Simulation summary

Compound  Symmetry  Case  Theory  Remark  Surface energy [J/m²]  measured
MgCd2SeTe2  P3m1  (11-20) surface, 6.8 Å film  WC  doubtful: it includes the strain energy of another functional's geometry  0.4  -
tetragonal zircon BiVO4  I4_1/amd, #141  (110) face, thickness t = 10.5 Å  BLYP  doubtful: it includes the strain energy of another functional's geometry  0.4  -
VCoSi  Pnma  (100) surface, 5.9 Å film  BLYP  doubtful: it includes the strain energy of another functional's geometry  2.4  -
HfGeO4  I41/a  (001) surface, 10.6 Å film  PBE  -  0.9  -
tetragonal Bi1 In1  P4/nmm, #129  (001) face, thickness t = 15.0 Å  MACE-MPA-0 (machine-learned potential)  -  0.1  -
Mo2AsP  Pmn21  (100) surface, 4.9 Å film  SevenNet-0 (machine-learned potential)  -  1.3  -
Ga2In3As5  R3m  (11-20) surface, 6.3 Å film  LDA  doubtful: it includes the strain energy of another functional's geometry  0.7  -
orthorhombic Ta1 W6  Fmmm, #69  (010) face, thickness t = 11.2 Å  PBEsol  -  3.5  -
Mg2Zn3S5  R3m  (11-20) surface, 3.9 Å film  PBEsol  -  0.5  -
hexagonal Mo1 N2 Zr1  P-6m2, #187  (11-20) face, thickness t = 7.3 Å  PBE  doubtful: it includes the strain energy of another functional's geometry  2.1  -
tetragonal Ni1 Ru1  P4/mmm, #123  (101) face, thickness t = 17.0 Å  PBE  -  2.0  -
wurtzite GaN  P63mc  (10-10) surface, 5.5 Å film  PBEsol+D3(BJ)  doubtful: it includes the strain energy of another functional's geometry  2.2  -
orthorhombic Cr1 O4 Ta1  Pmn2_1, #31  (100) face, thickness t = 9.1 Å  r2SCAN+rVV10  doubtful: it includes the strain energy of another functional's geometry  1.7  -
Ru  -  (0001) face, thickness t = 17.2 Å  WC  doubtful: it includes the strain energy of another functional's geometry  3.0  -
monoclinic ordered CoGe0.5Si0.5  P2_1, #4  (100) face, thickness t = 4.5 Å  PW91  doubtful: it includes the strain energy of another functional's geometry  1.5  -
orthorhombic Al2 Ga1 N3  Cmc2_1, #36  (100) face, thickness t = 9.4 Å  MACE-MPA-0 (machine-learned potential)  -  2.1  -
hcp Mg  -  (10-10) face, thickness t = 11.0 Å  PBEsol  -  0.7  Mg (P63/mmc): mean surface energy = 0.79 J/m²
monoclinic Mg1 O6 V2  C2/m, #12  (010) face, thickness t = 3.5 Å  PBEsol  -  0.4  -
monoclinic ordered BiSbSe0.5Te2.5  Cm, #8  (010) face, thickness t = 4.3 Å  PBE  doubtful: it includes the strain energy of another functional's geometry  0.2  -
orthorhombic Hf1 Pt1 Si1  Pnma, #62  (001) face, thickness t = 11.3 Å  PET-OMAD-S (machine-learned potential)  -  2.4  -
hexagonal Ag3 Au1  P6_3/mmc, #194  (0001) face, thickness t = 7.2 Å  PBE  -  0.7  -
FeB4  Pnnm  (010) surface, 10.5 Å film  LDA  doubtful  4.0  -
Hf2N2O  I4/mmm  (101) surface, 11.2 Å film  TPSS  doubtful: it includes the strain energy of another functional's geometry  1.1  -
cubic Ag1 Ni1  Pm-3m, #221  (110) face, thickness t = 8.5 Å  MACE-MPA-0 (machine-learned potential)  -  0.9  -